Calculated properties

crystal  space group  case  functional  remark  result  experiment
B2 VRu  Pm3̄m, No. 221  hafnium at the ruthenium position (Hf_Ru), 6.25% Hf  hybrid DFT (HSE06)  -  near-Fermi-level density of states (DOS, window half-width ≈ 0.4 eV) 0.804 states/eV per atom  -
MnFe2C  P21/c  -  DFT (PBEsol)  -  near-Fermi-level density of states (DOS, window half-width ≈ 0.4 eV) 1.319 states/eV per atom; spin polarisation near the Fermi level -4.40 %; largest local magnetic moment (spin contribution) 0.456 μ_B  -
RhPCl2  P3m1  sheet, 3 layers  optB86b-vdW  doubtful  conduction band minimum below the vacuum level 6.56 eV  -
T′-La₂CuO₄  -  phosphorus at the oxygen position (PO) (4-fold site), 1 in 20  EV93  -  near-Fermi-level density of states (DOS, window half-width ≈ 0.4 eV) 0.090 states/eV per atom  -
InAl₅As₆  P4̄m2, No. 115  germanium at the aluminum position (GeAl) (site 2 of 3), 10% Ge  DFT (r2SCAN)  -  theoretical maximum gap around the Fermi energy 0.898 eV; theoretical electronic gap between occupied and empty levels 0.000 eV  -
NbRhCo4  F-43m  Cu substituting for Co, 1 in 16  hybrid DFT (HSE06)  doubtful: the cells may be in different spin or electronic states, so their differences needn't come from the stated change  near-Fermi-level density of states (DOS, window half-width ≈ 0.4 eV) 0.344 states/eV per atom; spin polarisation near the Fermi level -33.35 %; total spin moment per cell 29.59 μ_B; largest local magnetic moment (spin contribution) 2.187 μ_B  -
BaMgPdAl  R3m, No. 160  gallium at the aluminum position (GaAl), 1 in 8  hybrid DFT (HSE06)  -  near-Fermi-level density of states (DOS, window half-width ≈ 0.4 eV) 0.574 states/eV per atom  -
orthorhombic Ba2SiO4  Pnma  Na substituting for Ba (20-fold site), 1 in 8  BEEF-vdW  -  total spin moment per cell 0.998 μ_B; largest local magnetic moment (spin contribution) 0.230 μ_B  -
wurtz-stannite Li₂CdGeS₄  -  -  DFT-LDA  doubtful: it includes the strain energy of another functional's geometry  heat of formation -0.93 eV/atom  -
Nb₈Cu₃NiAl₁₂  R3̄m, No. 166  -  DFT (r2SCAN)  -  heat of formation -0.51 eV/atom  -
ordered Hf₀.₅Ti₀.₅Cr₂  F4̄3m, No. 216  neutral hafnium-on-titanium antisite (HfTi), 24-atom cell  MS-PBEl  -  near-Fermi-level density of states (DOS, window half-width ≈ 0.4 eV) 0.688 states/eV per atom  -
CoPd₃  I4/mmm, No. 139  -  PBEsol+SOC  -  near-Fermi-level density of states (DOS, window half-width ≈ 0.2 eV) 1.138 states/eV per atom; largest local magnetic moment (spin contribution) 2.043 μ_B; largest orbital moment magnitude on any atom 0.120 μ_B  CoPd3 (phase not stated): ordered moment = 2 μB (for Co, neutron diffraction)
SnAl₄O₇  Pmn2₁, No. 31  phosphorus at the oxygen position (PO) (site 4 of 4), 1 in 28  DFT (PBEsol)  -  substitution energy 7.07 eV  -
GeSc₂Te₄ (100) surface  I4̄m2, No. 119  14.6 Å film  HSEsol  -  conduction band minimum below the vacuum level 4.01 eV  -
ordered AlP₀.₆As₀.₄  C2, No. 5  neutral phosphorus vacancy (VP) (site 2 of 2), 30-atom cell, from the pure elements  SevenNet-0 (machine-learned potential)  -  energy of formation 3.68 eV  -
Al2MoO6  P42/mnm  -  DFT (r2SCAN)  -  heat of formation -2.78 eV/atom  -
Ga4Al2N5P  Cm  S substituting for P, 1 in 6  optPBE-vdW  doubtful: it includes the strain energy of another functional's geometry  substitution energy -0.65 eV  -
GdCo9Si2  I41/amd  Mn substituting for Co (12-fold site), 1 in 18  DFT (PBEsol)  doubtful: the reference from which the result counts may be unsound  substitution energy -0.15 eV  -
CaSn₂  R3̄m, No. 166  -  DFT (PBEsol)  -  heat of formation -0.51 eV/atom  -
Zr₂Nb₂CN  P4mm, No. 99  -  HISS  -  near-Fermi-level density of states (DOS, window half-width ≈ 0.4 eV) 0.416 states/eV per atom  -
ordered MoSe₁.₅Te₀.₅  -  neutral selenium-on-tellurium antisite (SeTe) in a sheet, 36-atom cell, from the pure elements  PET-OMAD-S+D3(BJ) (machine-learned potential)  -  energy of formation -0.81 eV  -
MoAl4  Cm  Bi substituting for Al (site 1 of 7), x_Bi = 8.33%  r2SCAN+SOC  -  near-Fermi-level density of states (DOS, window half-width ≈ 0.4 eV) 0.294 states/eV per atom  -
HgZn₂S₃ (100) surface  Imm2, No. 44  5.8 Å film  DFT-LDA  -  conduction band minimum below the vacuum level 4.45 eV  -
RbZnInAs₂ (100) surface  C2/m, No. 12  6.7 Å film  HISS  -  ionization energy 4.02 eV  -
Ag₃CuAl₂  P4mm, No. 99  -  hybrid DFT (HSE06)  doubtful: it includes the strain energy of another functional's geometry  heat of formation -0.05 eV/atom  -
GaAl3P2As2  Cmm2  Ge substituting for Ga, 1 in 4  hybrid DFT (HSE06)  doubtful: it includes the strain energy of another functional's geometry  substitution energy 1.90 eV  -
GdNiO3  Pnma  (100) surface, 10.9 Å film  MACE-MPA-0 (machine-learned potential)  -  surface energy per unit area 1.40 J/m2  -
Li₂CdSb (110) surface  Fm3̄m, No. 225  7.1 Å film  DFT-LDA  -  surface energy per unit area 0.68 J/m2  -
HfNbMn₂  P4/mmm, No. 123  tungsten at the niobium position (WNb), 1 in 8  DFT (r2SCAN)  -  a-axis length 3.087 angstrom; cell parameter along the c axis 6.205 angstrom; average distance from the impurity site to the 8 nearest atoms 2.606 angstrom; per-atom volume change ΔV/V_0 -0.673 %  -
RaAs₃  C2/m, No. 12  rubidium at the radium position (RbRa), 1 in 8  r2SCAN+SOC  -  near-Fermi-level density of states (DOS, window half-width ≈ 0.4 eV) 0.123 states/eV per atom  -
SrCa₅Pt₃Li₃  Cm, No. 8  -  DFT (r2SCAN)  -  heat of formation -0.53 eV/atom  -
PdS (101) surface  P4₂/mmc, No. 131  9.1 Å film  DFT-LDA  -  conduction band minimum below the vacuum level 5.52 eV  -